Computed values

According to HSE06, Pt on Si's site next to interstitial C in diamond cubic Si [Fd-3m] (net spin 0 μB at charge 0 and 1 μB at charge -1, in a metastable form at charge 0) (remark: the same atoms are lower as another defect; a lower electronic state was found; the carrier changes its orbital on the way; from an extrapolated curve; such barriers missed their lab check, and real ones can be far lower) has a classical electron trapping barrier from configuration-coordinate potential energy curves, defect charge 0 before capture of 0.00 eV and a height of the crossing point above the initial-state minimum in the configuration coordinate diagram, hole capture at q = -1 of 0.00 eV.